| Crystal | Space group | Method | Calculated density [g cm⁻³] | E$_{compound}$ − E$_{competing}$ phases [meV/atom] | Cohesive energy of the solid [eV/atom] |
|---|---|---|---|---|---|
| LiBaGaAl2N4 | P42/m | r²SCAN+rVV10 | 4.90 | 43 | 4.85 |